NbCo2Ni in R-3m, (0001) surface, 12.3 Å film / vdW-DF2 (remark: doubtful: it includes the strain energy of another functional's geometry) / surface energy 2.1 J/m²
Zn₂Ni₃Ti in P-3m1, cobalt atom occupying a nickel lattice site (Co_{Ni}) (next to 1 Ti and 7 Zn), Co doping level: 16.7% / DFT (r2SCAN) / lattice constant a 4.090 Å / lattice constant c 9.945 Å / mean distance from the doped site to its 8 nearest neighbours 2.487 Å / change in volume per atom -0.411 %
Sc₂SbS in R-3m, tellurium atom occupying a sulfur lattice site (Te_{S}), 1 of 7 replaced / DFT-PBEsol / substitution energy 1.7 eV
NiCoMo₂ in P4/mmm, neutral molybdenum vacancy (V_{Mo}), vs. pure elements, 32 atoms/cell / GAM (remark: doubtful: it includes the strain energy of another functional's geometry) / formation energy 3.1 eV
CoTaTe₂ in P2₁/c / rVV10 / density of states within about 0.4 eV of the Fermi level 0.779 states/eV per atom
ZnPd₄La in Cmmm, neutral native lanthanum interstitial (Laᵢ), vs. pure elements, 36 atoms/cell / optPBE-vdW (remark: doubtful: it includes the strain energy of another functional's geometry) / formation energy 1.7 eV
Fe3Pt2Ni in P4/mmm / vdW-DF-cx (remark: doubtful: it includes the strain energy of another functional's geometry) / formation energy -0.1 eV per atom
Zn₃CdO₄ in I-42m, (100) surface, film 7.0 angstroms in thickness / DFT (r2SCAN) / mean distance to the nearest neighbour 1.898 Å / distance between the film's outermost nuclei 6.794 Å / shortest distance between two atoms 1.793 Å
B₄PAs₂Sb in Cm, neutral phosphorus on the antimony site (P_{Sb}), vs. pure elements, 48 atoms/cell / PBEsol+D3(BJ) (remark: doubtful: it includes the strain energy of another functional's geometry) / formation energy -1.4 eV
TlLi₂AsSe₄ in I-42m / SevenNet-0 (machine-learned potential) (remark: doubtful: it relaxed to a cell whose proportions differ from the given one's by over 8%) / shear modulus (Hill average) 5.45 GPa / Young's modulus (Hill average) 14.85 GPa / elastic constant C11 31.76 GPa / elastic constant C12 16.64 GPa / elastic constant C13 14.66 GPa / elastic constant C33 17.01 GPa
HfNb3O8 in R-3m, N substituting for O (site 1 of 4), 12.5% N / SCAN+rVV10 (remark: doubtful: the average over energy may be far from the value at the Fermi level itself, and can even change the other way) / density of states within about 0.4 eV of the Fermi level 0.736 states/eV per atom
Li2ReI6 in P-31m / r2SCAN+rVV10 (remark: not the ground state; doubtful) / mean electron effective mass 1.09 electron masses
ZrHfCN in I-4m2 / DFT-PBEsol / elastic constant C33 573.4 GPa / elastic constant C44 172.5 GPa / Poisson's ratio (Hill average) 0.203 / longitudinal speed of sound in a polycrystal 7.139 km/s / transverse speed of sound in a polycrystal 4.360 km/s / elastic Debye temperature 625.5 K
Ag₈SiGe₃S₁₂ in P1 / DFT (r2SCAN) / hole mass (harmonic mean over directions) 1.908 m_e
B11 AgTi / AM05 / density of states within about 0.4 eV of the Fermi level 0.581 states/eV per atom
Ga2Al5As7 in R3m, neutral Al-on-Ga antisite (site 1 of 2), 42-atom cell, from the pure elements / hybrid DFT (HSE06) (remark: doubtful: it includes the strain energy of another functional's geometry) / formation energy -0.3 eV
Sr2ZnGa4Al3 in P-4m2, neutral Ga vacancy (site 1 of 3), 30-atom cell, from the pure elements / r2SCAN+SOC (remark: doubtful: it includes the strain energy of another functional's geometry) / formation energy 1.2 eV
Ga₂Fe₆N in P4/mmm, oxygen atom occupying a nitrogen lattice site (O_{N}), 1 of 4 replaced / OFR2 / density of states within about 0.4 eV of the Fermi level 0.698 states/eV per atom / spin polarisation near the Fermi level -27.32 % / net spin moment of the cell 53.88 μB / largest spin moment on one atom 2.616 μB
NbAlO₄ in P2/c / MACE-MPA-0+D3(BJ) (machine-learned potential) / lowest optical phonon at the zone centre (negative if imaginary) 143.1 cm⁻¹
PtCaH₄, (001) film, roughly 10 angstroms thick, using the ordered phase's crystallographic axes, outermost hydrogen atoms replaced by fluorine / DFT-PBEsol / electron affinity 3.3 eV
Al₂CrTa₃C₂ in P3m1, neutral aluminum on the tantalum site (Al_{Ta}) (site 3 of 3), vs. pure elements, 32 atoms/cell / DFT (LDA) (remark: doubtful: it includes the strain energy of another functional's geometry) / formation energy 1.6 eV
CaBaTe₂ in R-3m / DFT (r2SCAN) / lattice constant a 4.750 Å / lattice constant c 23.36 Å / density 4.721 g/cm³ / mean distance to the nearest neighbour 3.310 Å / mean distance from Ca to its 6 nearest neighbours 3.254 Å
Bi₃SbSeTe₅ in Cm, neutral bismuth vacancy (V_{Bi}) (site 2 of 3), 30 atoms/cell / DFT (LDA) (remark: doubtful) / net spin moment of the cell 0.007 μB / largest spin moment on one atom 0.001 μB
Sr₆SiGeN₆ in R3 / DFT (r2SCAN) / volume 19 Å³ per atom
IrCs₄S₃O in P1 / hybrid DFT (HSE06) (remark: not the ground state; doubtful: it includes the strain energy of another functional's geometry) / energy of mixing from Cs4IrO4 and Cs4IrS4 in the C2/m structure 14.43 meV/atom
HfCu2In in Fm-3m, (110) surface, 6.7 Å film / DFT (r2SCAN) / density of states within about 0.2 eV of the Fermi level 0.650 states/eV per atom
CoW₅Ta₆ in Immm / PET-OMat-S (machine-learned potential) / formation energy -0.1 eV per atom
CuScY in P4/nmm, neutral yttrium on the scandium site (Y_{Sc}), vs. pure elements, 24 atoms/cell / r2SCAN+SOC (remark: doubtful: it includes the strain energy of another functional's geometry) / formation energy 0.4 eV
Ru3CuAl2 in P-3m1, (11-20) surface, 4.2 Å film / HISS (remark: doubtful: it includes the strain energy of another functional's geometry) / surface energy 2.4 J/m²
SnNbTa in I4mm / DFT-PBEsol / elastic Debye temperature 344.7 K
W₆Ti in R-3m, tantalum atom occupying a titanium lattice site (Ta_{Ti}), 1 of 4 replaced / DFT-PBEsol / density of states within about 0.4 eV of the Fermi level 0.429 states/eV per atom
Zr4GaPN2 in P-6m2, C substituting for N, 1 in 8 / HSEsol / density of states within about 0.4 eV of the Fermi level 0.212 states/eV per atom